First-principles data

Calculations on ScSeCl (Pmmn) with r2SCAN yield a r2SCAN Eg w/o SOC of 1.68 eV.
With r2SCAN, we obtain for Ba₄SnBi (I4₁/amd) an E_form of -0.86 eV per atom.
Calculations on Zr₂Fe₅B₄ (Fmmm) with r2SCAN yield a closest Fe–B contact distance of 1.97 Å and a closest Zr–B contact distance of 2.60 Å.
With r2SCAN+U, we obtain for FeReF₆ (C2/m) a 3d-projected electron count per Fe site in the occupied bands of 6.1, a centroid of the occupied Fe 3d PDOS (E_VBM = 0) of -3.47 eV, a 5d-projected electron count per Re site in the occupied bands of 4.3, a centroid of the occupied Re 5d PDOS (E_VBM = 0) of -3.78 eV, a 2p-projected electron count per F site in the occupied bands of 5.6 and a centroid of the occupied F 2p PDOS (E_VBM = 0) of -5.75 eV.
With r2SCAN+U, we obtain for Ca₂AgCuF₈ (P1̄) an average QTAIM charge of Ag of 1.27 e, an average QTAIM charge of Ca of 1.71 e, an average QTAIM charge of Cu of 1.42 e and an average QTAIM charge of F of -0.76 e.
With r2SCAN, we obtain for Sr₁₂Ag₆Al (Im3̄) a shortest Ag–Ag bond length of 2.77 Å, a closest Sr–Ag contact distance of 3.18 Å and a closest Sr–Al contact distance of 3.88 Å.
With r2SCAN, we obtain for MgAg₃Zn₂ (P4/mmm) a bulk elastic modulus of 91 GPa.
With HSE06, we obtain for Ca₃Co₃(AsO₄)₄ (P2₁/c) a computed band gap Eg of 4.20 eV.